{"compound": "amorphous Si3N4 with 4.3 NH2 and 4.3 NH per nm², carrying the product of Ru(tmm)(CO)3 → Ru(tmm)(CO)2* + CO", "system": "H2 adsorbed, 1.16 nm² cell", "method": "r2SCAN+rVV10", "remark": "one patch of a glass that a learned potential made; the slab has a lower form", "adsorption-induced change in cell dipole moment, positive with the positive end outward [e Å]": 0.01, "ZPE correction to the adsorption energy [eV]": 0.06, "adsorption entropy from harmonic vibrational frequencies at 250 °C and 1 bar [J/(mol K)]": -79}